First-principles data

bare β-Si3N4(0001), N atom (bonded to 2 C and Hf, and to Si of the surface; one of 2 alike) of intact adsorbed HfCp(NMe2)3, coverage 0.67 per nm²
functional: HSE06 ΔSCF on r²SCAN+rVV10 geometries
remark: not checked against measurements; the surface is metastable, as it has a lower form; partly dissociated, with a bond stretched by over 18%; at best metastable, as a reacted form is lower
core-level N 1s binding-energy shift (relative to N bonded to 2 C and Hf in gaseous HfCp(NMe2)3, a mean over 3 such atoms): 1.97 eV

the reaction CCHCHCC* → CHCC* + CHC* on Si-terminated Mo5Si3(110)
functional: harmonic transition-state theory on optB88-vdW//rev-vdW-DF2
remark: the same calculation in rev-vdW-DF2 missed its lab check on barriers
log10 of the forward rate constant in s⁻¹ (200 °C): -6.5
log10 of the forward rate constant in s⁻¹ (300 °C): -3.0
log10 of the forward rate constant in s⁻¹ (400 °C): -0.6
log10 of the backward rate constant in s⁻¹ (300 °C, per site at unit coverages): 1.7

formation of Rh(CH3C(O)CHC(CH2)O)(acac)2* + OH* from Rh(acac)3* + O* over Rh(100), acac: acetylacetonate
functional: r²SCAN+rVV10//rev-vdW-DF2
remark: this method puts whole depositions too far uphill
reaction energy (each species adsorbed separately): -2.30 eV

hydroxylated bixbyite In2O3(111) surface with 3.4 bridging OH groups per nm², Cl atom (in Cl3Hf; bonded to Hf, and to In of the surface) of reacted HfCl4 (split into Cl3Hf (on In and O) and Cl (on In)), θ = 0.56 nm⁻²
functional: r²SCAN+rVV10
remark: other products may be lower
bond length Cl-Hf: 2.48 Å
bond length Cl-In (to the surface): 2.80 Å
height above the adsorbate-free surface's top heavy atom: 1.5 Å

rhombohedral lanthanum aluminate, H interstitial next to a F substitutional on O, in the q = 0 charge state
functional: r2SCAN meta-GGA
remark: such values missed their lab check
initial-state O 1s binding-energy shift from the perfect crystal (one atom 2.5 Å from the defect's centre): 0.14 eV
initial-state O 1s binding-energy shift from the perfect crystal (one atom 2.6 Å from the defect's centre, the lower in value of 2 sorts there): 0.03 eV
initial-state O 1s binding-energy shift from the perfect crystal (one atom 2.6 Å from the defect's centre, the higher in value of 2 sorts there): 0.14 eV
initial-state O 1s binding-energy shift from the perfect crystal (one atom 2.7 Å from the defect's centre): 0.01 eV
initial-state O 1s binding-energy shift from the perfect crystal (one atom 2.8 Å from the defect's centre): -0.17 eV
initial-state O 1s binding-energy shift from the perfect crystal (one atom 2.9 Å from the defect's centre, the lower in value of 2 sorts there): -0.33 eV

w-aluminum nitride, Ge substitutional on Al next to a Ca substitutional on Al, charge 0, atom: Ca with 4 N at 2.18 to 2.24 Å, part of the defect
functional: PBEsol ΔSCF on r²SCAN geometries
remark: such values missed their lab check, which had only other elements
core-level Ca 2p binding-energy shift (relative to Ca on Al's site at charge -1): 0.56 eV

Si3H8(ads) → SiH3SiH2(ads) + SiH3(ads) on Si-terminated TiSi2(111) (C54 phase) precovered with 10.3×10¹⁴ CH3 per cm², 1.36 nm² of surface per periodic cell
functional: harmonic transition-state theory on optB88-vdW//rev-vdW-DF2
remark: the same calculation in rev-vdW-DF2 missed its lab check on clean surfaces' barriers; the layer has a lower arrangement that the search missed; the surface itself rearranges; may include a further rebuilding of the surface; only an estimate, as no saddle converged
log10 of the reaction probability per collision from the gas (300 °C, if the layer doesn't block it): -24.0

HfCp(NMe2)3 adsorbed on GaN(0001), with NH2 on three in four of the top Ga atoms and NH3 on the rest, adsorbed without dissociation, 0.95/nm²
functional: r²SCAN+rVV10
remark: the slab has an unscreened polarization field
shortest nonbonded distance from adsorbate H to surface H: 2.23 Å
largest change in Hf-C bond length on adsorption: -0.052 Å
largest change in Hf-N bond length on adsorption: 0.027 Å

HfS2 (P-3m1) with Ta on 4.17% of the Hf sites (6.2×10²⁰ cm⁻³), bulk layered crystal, periodic array of neutral dopants, at the undoped r2SCAN+rVV10 lattice, site symmetry -3m, no spin-orbit coupling
functional: TASK on r²SCAN+rVV10 geometries
remark: not checked against measurements; another form is close in energy, and other methods may prefer it; one dopant per cell can't show mixed charge states
number of free carriers per dopant in the host's bands: 0.00

CHCHCHCHCCH2C* + O* -> CHCCHCHCCH2C* + OH* on Ir (100)
functional: optB88-vdW//rev-vdW-DF2
remark: the same calculation in rev-vdW-DF2 missed its lab check
activation barrier from the separately adsorbed reactants: 1.32 eV

zircon-type ZrSiO4, Y substitutional on Zr next to a N substitutional on O, charge 0, spin 1, about Cs symmetry, nucleus: O with 1 Si at 1.58 Å, 1 Zr at 2.16 Å and 1 Y at 2.38 Å, 2.61 Å from the atom with the most spin
functional: PBEsol on HSE06 geometries
isotropic ¹⁷O hyperfine coupling a: -1.75 MHz
axial ¹⁷O hyperfine coupling b (A∥ = a + 2b): -3.48 MHz
quadrupole coupling eQVzz/h of ¹⁷O: -2.57 MHz
net spin on the atom (in its Voronoi cell): 0.061 electrons

amorphous GaZnO_x (Ga/Zn = 5/1), O atom (bonded to 3 Ga; to 2 Ga and 1 Zn without the defect; 2.67 Å from the defect) at interstitial H (charge -1; as H on metal; nearest metals Ga at 1.5 Å, Zn at 2.2 Å, Ga at 2.7 Å, Ga at 3.0 Å and Ga at 3.3 Å)
functional: r2SCAN meta-GGA
remark: such values missed their lab check; a learned potential made the glass; usually not the lowest form at this charge; includes a lasting rearrangement of the glass; the sign means little, as η is near 1
quadrupole coupling C_Q of ¹⁷O: 5.28 MHz
field-gradient asymmetry η: 0.95

otherwise H-covered Si(110), reaction GeCl3* + H* → GeCl2* + HCl(g) (elimination from an adsorbed fragment; the group's Cl leaves with the other site's H, and its Ge atom bonds to that site) at two bonded surface atoms (Ge-GeCl3 and Ge-H), 1.25 nm² cell
functional: r²SCAN+rVV10
change in the cell's outward dipole (after the step, with any gaseous product gone, from the surface before the step): 0.09 e Å

m-hafnium oxide, W substitutional on Hf next to a La substitutional on Hf, charge +1, atom: O with 1 W at 1.86 Å, 1 Hf at 2.23 Å and 1 La at 2.48 Å, 1.9 Å from the defect
functional: r²SCAN ΔSCF
remark: such values missed their lab check
core-level O 1s binding-energy shift (relative to the same site in the perfect crystal): 0.78 eV
core-level O 1s binding-energy shift (relative to the mean over O's sites in the perfect crystal): 0.54 eV
initial-state part of the O 1s shift (relative to the same site in the perfect crystal): 1.27 eV
final-state (screening) part of the O 1s shift (relative to the same site in the perfect crystal): -0.49 eV

product complex of the gas-phase ligand exchange Hf(N(CH3)2)4 + AlH(CH3)2 → HfH(N(CH3)2)3 + Al(N(CH3)2)(CH3)2, spin-zero state
functional: ωB97X-D3(BJ)
entropy at 298 K and 1 bar relative to the separated reactants: -234.2 J/(mol K)
N-Al distance (additional bond between the two reactants): 1.95 Å
N-Al Mayer bond order (additional bond between the two reactants): 0.54
total Hirshfeld charge on the first reactant's atoms: 0.20 e

amorphous Si40O70 (SiOₓ, x = 1.75), reaction Si-Si + HCl → Si-Cl + H-Si of one molecule with one Si-Si bond, for a typical Si–Si bond of 2.38 Å, with 3 O and 1 Si neighbors on the attacked atom and 3 O and 1 Si on the leaving atom, whose other bonds make angles of 107°, 108° and 118° with this bond
functional: r²SCAN+rVV10
remark: barely checked against measurements; the glass is a bond-switching model; other bonds change too; probably about 0.2 eV too low, to judge by coupled cluster on molecules
transition-state energy (relative to the free gas and the empty glass): 1.44 eV
activation barrier (from the molecule's lowest state beside the bond): 1.56 eV

cleavage of SiH2(NH2)-H at its Si-H bond by the HF2⁻ anion in water, a cluster model of hydrogen-rich nitride or polysilazane, associative pathway, 3 additional explicit waters, etchant concentration 1 mol/L
functional: ωB97M-V/SMD//B3LYP-D4
remark: this method missed its lab check; probably overstates the barrier, as another protonated group would leave first
gas-phase electronic part of the Gibbs energy barrier at 25 °C: 46.0 kJ/mol
continuum solvation part of the Gibbs energy barrier at 25 °C: 21.8 kJ/mol
zero-point part of the Gibbs energy barrier at 25 °C: -8.5 kJ/mol
thermal enthalpy part of the Gibbs energy barrier at 25 °C: -4.3 kJ/mol
entropic (-TΔS) part of the Gibbs energy barrier at 25 °C: 10.2 kJ/mol

gas-phase reaction Hf(CH3O)3Cp + cyclo[NHSiH2NHSiH2] → Hf(NHSiH2NHSiH2OCH3)(CH3O)2Cp, second reactant: a molecular model of a silazane ring of two Si; surface modeled: silicon nitride
functional: ωB97M-V//ωB97X-D3(BJ)
remark: not checked against measurements; the new group bends back onto the metal, which a surface may not allow; a structure keeps a stray imaginary mode
reaction enthalpy at 298 K: -107.0 kJ/mol
Gibbs energy of reaction at 100 °C and 1 bar: -29.0 kJ/mol
Gibbs energy of reaction at 200 °C and 1 bar: -8.8 kJ/mol
Gibbs energy of reaction at 300 °C and 1 bar: 11.1 kJ/mol
Gibbs energy of reaction at 400 °C and 1 bar: 30.7 kJ/mol

silicon carbide in #186, substitutional Mo on the Si site at the C core of the basal 90° Shockley partial dislocation, 4H polytype, Burgers vector 1/3⟨1-100⟩, line along ⟨11-20⟩, glide plane (0001), core structure: glide set, with the double-period reconstruction, one defect per 12.3 Å of line
functional: r2SCAN meta-GGA
remark: not checked against measurements; an electronic state is unsure
transition level above the bulk valence band (0/-1, at the core): 1.58 eV
transition level above the bulk valence band (+2/+1, in the bulk): 0.33 eV
transition level above the bulk valence band (+1/0, in the bulk): 0.88 eV

MgZn7Se8 in #216, C substitutional on Se, ordered-alloy host, Wyckoff position 16e, coordinated by 3 Zn and 1 Mg (mean bond length 2.47 Å), elemental reservoirs
functional: r²SCAN with HSE06 band edges
remark: not checked against measurements
formation energy with Fermi level in mid gap: 5.45 eV
most stable charge with Fermi level in mid gap: -1 e

cubic BAs in F-43m, As on B's site next to a vacancy of B, in its lowest form at each charge
functional: HSE06 hybrid DFT
remark: not checked against measurements
lowest principal value of the elastic dipole (positive if it expands the crystal) (charge -1, Fermi level at the valence band top): 6.3 eV
middle principal value of the elastic dipole (positive if it expands the crystal) (charge -1, Fermi level at the valence band top): 12.4 eV
highest principal value of the elastic dipole (positive if it expands the crystal) (charge -1, Fermi level at the valence band top): 14.8 eV

an N dangling bond (backed by two Si and one Ga) with O in place of the N near the interface of Si3N4 on the polar faces of GaN, 1.4 Å into the amorphous Si3N4 from interface 1, the Ga face, (0001), of GaN against Si3N4
functional: HISS
remark: one site in one model; shallow levels aren't counted; the defect moves or rebonds away from this site; the carrier is trapped on other atoms nearby
stable charge with the Fermi level at the VBM of GaN: 1 e
stable charge with the Fermi level at the CBM of GaN: 0.00 e

amorphous InGaO_x (In/Ga = 1/2), O atom (bonded to 3 Ga at 1.83 to 2.00 Å), non-defective cell, melt-quench realization 3
functional: r2SCAN meta-GGA
remark: such values missed their lab check; a learned potential made the glass
quadrupole coupling C_Q of ¹⁷O: 5.60 MHz
field-gradient asymmetry η: 0.42

In-Ga-Zn oxide (amorphous, 1:2:1 metal atomic ratio), In atom (bonded to 6 O; to 5 O without the defect; 3.86 Å from the defect) at an O vacancy holding one H (charge +1; as H on metal; the missing O was bonded to 1 In and 2 Zn; nearest metals Zn at 1.9 Å, In at 1.9 Å, Zn at 1.9 Å, Ga at 3.5 Å and Ga at 3.7 Å)
functional: HSE06 on r²SCAN geometries
remark: such values missed their lab check, which had only other elements; a learned potential made the glass; includes a lasting rearrangement of the glass
quadrupole coupling C_Q of ¹¹⁵In: 197 MHz